Simulation summary

Task: estimate the PET-OMAD-S (machine-learned potential) result for Pd2BiSn (space group P-6m2) (remark: without LO-TO splitting).
Answer: highest optical phonon frequency at Γ 199 1/cm

Task: estimate the r2SCAN result for Sr2Ca2As2O (space group Imm2, No. 44) (remark: without LO-TO splitting).
Answer: highest optical phonon frequency at Γ 413 1/cm

Task: estimate the LDA result for α-SnO (remark: without LO-TO splitting).
Answer: highest optical phonon frequency at Γ 468 1/cm

Q: What does MACE-MPA-0+D3(BJ) (machine-learned potential) give for ordered InP0.5As0.25Sb0.25 (space group R3m, No. 160) (remark: without LO-TO splitting)?
A: The highest optical phonon frequency at Γ is 317 1/cm.

Q: What does CHGNet 0.3.0 (machine-learned potential) give for a two-dimensional crystal of GeSSe (in-plane uniaxial ε = +2.4%, ⊥ shortest lattice translation, other dimensions kept constant) (remark: without LO-TO splitting)?
A: The highest optical phonon frequency at Γ is 316 1/cm.

Q: What does EAM (force field) give for NiAg3 (space group I4/mmm, No. 139) (remark: without LO-TO splitting)?
A: The highest optical phonon frequency at Γ is 193 1/cm.

Task: estimate the PET-MAD-S 1.6 (machine-learned potential) result for Ag3NbS4 (space group P-43m, No. 215) (remark: without LO-TO splitting).
Answer: highest optical phonon frequency at Γ 387 1/cm

Task: estimate the MACE-MPA-0 (machine-learned potential) result for YLaSi2O7 (space group C2, No. 5) (remark: without LO-TO splitting).
Answer: highest optical phonon frequency at Γ 982 1/cm